- WSi2 (space group I4/mmm), C11b structure, under a constant hydrostatic tension of 2 GPa, in tension along [001], other stresses relaxed, stress and strain counted from the hydrostatic state: r²SCAN (remark: past the first instability in r2SCAN) strain enthalpy (at 10% tensile strain) 163.2 meV/atom, strain enthalpy (at 12.5% tensile strain) 233.5 meV/atom, strain enthalpy (at 15% tensile strain) 307.5 meV/atom, strain enthalpy (at 16.2% tensile strain) 345.1 meV/atom, strain enthalpy (at 17.5% tensile strain) 382.8 meV/atom, strain enthalpy (at 20% tensile strain) 456.7 meV/atom
- germanium (Ge) (space group #227), pulled along [111] under a steady isostatic pressure of 8 GPa, otherwise free to deform, stress and strain zeroed after pressurization: r²SCAN strain enthalpy (at 1% tensile strain) 1.2 meV/atom, strain enthalpy (at 2.5% tensile strain) 7.4 meV/atom, strain enthalpy (at 5% tensile strain) 29.2 meV/atom, strain enthalpy (at 7.5% tensile strain) 63.7 meV/atom, strain enthalpy (at 10% tensile strain) 109.3 meV/atom, strain enthalpy (at 12.5% tensile strain) 164.0 meV/atom
- aluminum nitride (AlN) (space group #186), wurtzite, (0001)[1-100] shear under constant 2 GPa hydrostatic tension, other stress components relaxed, stress and strain relative to the hydrostatic state: r²SCAN strain enthalpy (at 1.4% shear strain) 0.8 meV/atom, strain enthalpy (at 3.5% shear strain) 4.9 meV/atom, strain enthalpy (at 7% shear strain) 19.5 meV/atom, strain enthalpy (at 10.5% shear strain) 43.1 meV/atom, strain enthalpy (at 14% shear strain) 74.8 meV/atom, strain enthalpy (at 17.5% shear strain) 113.6 meV/atom
- Al (space group Fm-3m), under a constant hydrostatic pressure of 8 GPa, in tension along [111], other stresses relaxed, stress and strain counted from the hydrostatic state: r²SCAN strain enthalpy (at 15% tensile strain) 130.5 meV/atom, strain enthalpy (at 17.5% tensile strain) 168.3 meV/atom